Calculated properties

| Formula | Symmetry | System | Theory | Remark | Result |
|---|---|---|---|---|---|
| non-crystalline Ga-Zn oxide of metal composition Ga:Zn = 1:1 | - | Zn atom (neighbours O at 1.89, 1.95, 1.99 and 2.06 Å; nearest metal Ga at 2.82 Å), pristine, quenched model 8 | LAK ΔSCF on r2SCAN geometries | not checked against measurements; a learned potential made the glass | core-level Zn 2p binding-energy shift (relative to its element's mean in the defect-free film) 0.04 eV |
| non-crystalline In-Zn oxide of metal composition In:Zn = 1:1 | - | Zn atom (neighbours O at 1.89, 1.97 and 2.06 Å; H at 1.60 Å; nearest metal Zn at 2.80 Å; 1.6 Å from the defect) at interstitial H (charge -1; as H on metal; nearest metals Zn at 1.6 Å, In at 2.0 Å, Zn at 2.4 Å, Zn at 2.7 Å and Zn at 3.1 Å) | HSE06 ΔSCF on r2SCAN geometries | not checked against measurements; a learned potential made the glass; usually not the lowest form at this charge; includes a lasting rearrangement of the glass; without the cell's charged background, about 0.2 eV higher per unit of positive charge | core-level Zn 2p binding-energy shift (relative to its element's mean in the defect-free film) -0.17 eV |
| gallium nitride | - | interstitial fluorine paired with zinc replacing gallium, charge 0, atom: Zn with 3 N at 1.93 to 1.99 Å, 1 F at 1.94 Å and 1 Ga at 2.73 Å, part of the defect | HSE06 ΔSCF on r2SCAN geometries | such values missed their lab check, which had only other elements | core-level Zn 2p binding-energy shift (relative to Zn on Ga's site at charge -1) 1.07 eV |
| amorphous indium gallium zinc oxide with an atomic ratio of In:Ga:Zn = 1:2:1 | - | Zn atom (neighbours O at 1.90, 1.93 and 1.94 Å; H at 1.62 Å; nearest metal Zn at 3.05 Å; 1.62 Å from the defect) at an O vacancy holding two H (charge 0; as two H on metals; the missing O was bonded to 2 In, 1 Ga and 1 Zn; nearest metals Zn at 2.1 Å, In at 2.2 Å, Ga at 2.3 Å, In at 2.4 Å and In at 3.3 Å) | r2SCAN ΔSCF | not checked against measurements; a learned potential made the glass | core-level Zn 2p binding-energy shift (relative to its element's mean in the defect-free film) -0.34 eV |
| non-crystalline In-Zn oxide of metal composition In:Zn = 5:1 | - | nearest metal to an H on metal at an O vacancy holding one H (charge +1) | HSE06 ΔSCF on r2SCAN geometries | not checked against measurements; a learned potential made the glass; without the cell's charged background, about 0.2 eV higher per unit of positive charge; some sites include a lasting rearrangement of the glass | core-level Zn 2p binding-energy shift (relative to its element's mean in the defect-free film, lowest of 7 sites where that is Zn) 0.29 eV; core-level Zn 2p binding-energy shift (relative to its element's mean in the defect-free film, highest of 7 sites where that is Zn) 0.51 eV |
| non-crystalline In-Zn oxide of metal composition In:Zn = 2:1 | - | Zn atom (with a share of the trapped electrons; neighbours O at 1.96, 1.99 and 2.08 Å; nearest metal In at 2.82 Å; 4.08 Å from the defect) at interstitial H (charge -1; as a hydroxyl; nearest metals Zn at 2.5 Å, In at 2.5 Å, Zn at 2.5 Å, In at 2.9 Å and Zn at 3.1 Å) | HSE06 ΔSCF on r2SCAN geometries | not checked against measurements; a learned potential made the glass; it may ionize in a larger cell; metals trap two of the electrons, and in HSE06 such forms are almost never as stable as charge +1; without the cell's charged background, about 0.2 eV higher per unit of positive charge | core-level Zn 2p binding-energy shift (relative to its element's mean in the defect-free film) -0.15 eV |
| non-crystalline In-Zn oxide of metal composition In:Zn = 1:2 | - | Zn atom (neighbours O at 1.95, 1.98, 2.03, 2.10 and 2.46 Å; nearest metal Zn at 2.70 Å), pristine, quenched model 3 | LAK ΔSCF on r2SCAN geometries | not checked against measurements; a learned potential made the glass | core-level Zn 2p binding-energy shift (relative to its element's mean in the defect-free film) 0.03 eV |
| amorphous indium gallium zinc oxide with an atomic ratio of In:Ga:Zn = 1:3:2 | - | Zn atom (neighbours O at 1.94, 1.95 and 2.05 Å; H at 1.76 Å; nearest metal Zn at 2.62 Å; 1.76 Å from the defect) at an O vacancy holding two H (charge +2; as one H on metal and a hydroxyl; the missing O was bonded to 1 Ga and 3 Zn; nearest metals Zn at 1.8 Å, Zn at 1.9 Å, Ga at 2.2 Å, Zn at 2.9 Å and Ga at 3.3 Å) | HSE06 ΔSCF on r2SCAN geometries | not checked against measurements; a learned potential made the glass; without the cell's charged background, about 0.2 eV higher per unit of positive charge | core-level Zn 2p binding-energy shift (relative to its element's mean in the defect-free film) 0.31 eV |
| amorphous indium gallium zinc oxide with an atomic ratio of In:Ga:Zn = 10:1:1 | - | Zn atom (neighbours O at 1.91, 2.02, 2.06, 2.17 and 2.30 Å; nearest metal In at 3.16 Å), pristine, quenched model 5 | r2SCAN ΔSCF | not checked against measurements; a learned potential made the glass | core-level Zn 2p binding-energy shift (relative to its element's mean in the defect-free film) -0.24 eV |
| α-Al2O3 | R-3c | Y on Al's site next to Zn on Al's site, charge -1, atom: Zn with 6 O at 1.91 to 2.24 Å, part of the defect | HSE06 ΔSCF on r2SCAN geometries | such values missed their lab check, which had only other elements | core-level Zn 2p binding-energy shift (relative to Zn on Al's site at charge -1) 0.13 eV |
| amorphous In-Ga-Zn oxide (In:Ga:Zn = 1:4:1) | - | Zn atom (neighbours O at 1.85, 1.97, 1.99 and 2.07 Å; nearest metal Ga at 2.79 Å), defect-free, quenched sample 7 | LAK ΔSCF on r2SCAN geometries | not checked against measurements; a learned potential made the glass | core-level Zn 2p binding-energy shift (relative to its element's mean in the defect-free film) 0.18 eV |
| amorphous indium gallium zinc oxide with an atomic ratio of In:Ga:Zn = 5:1:6 | - | Zn atom (neighbours O at 1.89, 1.94, 2.02 and 2.08 Å; nearest metal In at 2.90 Å), pristine, quenched model 6 | r2SCAN ΔSCF | not checked against measurements; a learned potential made the glass | core-level Zn 2p binding-energy shift (relative to its element's mean in the defect-free film) 0.15 eV |
| all-amorphous Al2O3-on-InGaZn4O7 stack | - | Zn atom (bonded to 4 O at 1.90 to 2.03 Å; 2.9 Å from the defect's centre; 5.3 Å into the amorphous InGaZn4O7 from the other interface) at interstitial H (charge +1; 6.9 Å into the amorphous InGaZn4O7 from the interface) in a stack | PBEsol ΔSCF on HSE06 geometries | atoms' shifts narrowly missed their lab check; one small model of the interface; atoms move off their sites | core-level Zn 2p binding-energy shift (relative to the same atom without the defect) 0.66 eV; initial-state part of the Zn 2p shift (relative to the same atom without the defect) 0.82 eV; final-state (screening) part of the Zn 2p shift (relative to the same atom without the defect) -0.16 eV |
| amorphous indium gallium zinc oxide with an atomic ratio of In:Ga:Zn = 1:1:2 | - | Zn atom (neighbours O at 1.93, 1.94 and 2.18 Å; H at 1.61 Å; nearest metal Ga at 2.93 Å; 1.61 Å from the defect) at two interstitial H from a split H2 (charge 0; as one H on metal and a hydroxyl; the metals nearest to either H are Zn at 1.6 Å, Zn at 2.5 Å, In at 2.6 Å, In at 2.6 Å and In at 2.8 Å) | HSE06 ΔSCF on r2SCAN geometries | not checked against measurements; a learned potential made the glass | core-level Zn 2p binding-energy shift (relative to its element's mean in the defect-free film) -0.22 eV |